[HSE06] orthorhombic Bi2Se3(101) surface (Pnma), Se termination above Se, from the bulk band edges: E_vac − E_CBM = 4.6 eV
[HSE06] Sb2Te3(20-1) surface (C2/m), Te termination above Sb, from the bulk band edges: E_vac − E_CBM = 4.2 eV
[HSE06] F6HfPd(100) surface (Fm-3m), F termination above PdHfF4, from the bulk band edges: E_vac − E_CBM = 5.2 eV
[r2SCAN] BFN2Sr2(100) surface (Pnma), Sr termination above F, from the bulk band edges: E_vac − E_CBM = -0.1 eV
[r2SCAN+rVV10] Cd3HgSe4(100) surface (P-43m), Hg (out of HgCd) termination above 2 Se, from the bulk band edges: E_vac − E_CBM = 5.1 eV
[HSE06] IrO9P3(010) surface (P-1), half a layer of O termination above half a layer of Ir, half a layer of O and O, from the bulk band edges: E_vac − E_CBM = 4.3 eV
[HSE06] NdBi2O4Cl (P4/mmm), (001) surface, ending in half a plane of Cl over Bi, from the bulk band edges (remark: 4f levels left out): E_vac − E_CBM = 5.2 eV
[r2SCAN] tetragonal rutile O2Sn(110) surface, O termination above Sn2O2, from the bulk band edges: E_vac − E_CBM = 6.5 eV; vs experiment: O2Sn (P42/mnm): electron affinity = 4.8 eV